Ca$_2$Bi$_2$O$_2$S$_3$ (space group C2/m, no. 12), p-type carriers | HSE06+SOC | maximum power factor divided by relaxation time at 300 K 4.6 ×10¹⁰ W/(m K² s) | maximum power factor divided by relaxation time at 600 K 15 ×10¹⁰ W/(m K² s) | maximum power factor divided by relaxation time at 900 K 27 ×10¹⁰ W/(m K² s)
ZnNiF$_4$ (space group P$\bar{1}$, no. 2) | r2SCAN+U | vibrational free energy at 50 K 50 meV per atom | vibrational free energy at 100 K 48 meV per atom | vibrational free energy at 200 K 36 meV per atom | vibrational free energy at 298 K 15 meV per atom | vibrational free energy at 600 K -89 meV per atom | vibrational free energy at 1000 K -284 meV per atom
PbFCl-type gadolinium oxychloride, at 600 K | r²SCAN | phonon frequency at which cumulative κ$_{lat}$ reaches 50% of the total 87 cm-1 | phonon frequency at which cumulative κ$_{lat}$ reaches 90% of the total 421 cm-1
Ti$_2$AlC (space group R3m, no. 160) | r²SCAN | u$_{rms}$,∥c(Ti, 298 K) 0.055 Å | root mean square atomic displacement (Ti, ⊥ c, 298 K) 0.055 Å | u$_{rms}$,∥c(Al, 298 K) 0.066 Å | root mean square atomic displacement (Al, ⊥ c, 298 K) 0.097 Å | u$_{rms}$,∥c(C, 298 K) 0.068 Å | root mean square atomic displacement (C, ⊥ c, 298 K) 0.059 Å